Simulation summary

When Sc₃IrPt₂ (C2/m, monoclinic) is calculated with PET-OMAD-S (machine-learned potential), the highest Gamma-point phonon wavenumber of the calculated cell is 302.7 cm^-1.
When Sr₂AsBr (R3̄m, rhombohedral) (+3.6% biaxial strain in the (0001) plane) is calculated with r2SCAN meta-GGA, the energy difference ΔE with respect to the unstrained lattice is 16.94 meV/atom and the average in-plane stress (tensile positive) is 2.180 GPa.